Q: What does r2SCAN with HSE06's shift give for amorphous Ga19S31Te50 (remark: a learned potential made the glass)?
A: The refractive index at 1550 nm is 3.860.

Q: What does r2SCAN with HSE06's shift give for amorphous Ge35Sb15Si20Te30 (remark: a learned potential made the glass)?
A: The refractive index at 1550 nm is 4.694.